DFT results

Q: What does the Bethe-Salpeter equation for an X-ray absorption spectrum (on r²SCAN's bands) give for LiBH₄ [P2₁3]?
A: The cross-section at the first peak of the Li K edge by the Bethe-Salpeter equation is 14.2 Mb.

Q: What does the Bethe-Salpeter equation for an X-ray absorption spectrum (on r²SCAN's bands) give for Rb₂LiAlH₆ [Fm3̄m]?
A: The cross-section at the first peak of the Li K edge by the Bethe-Salpeter equation is 16.23 Mb.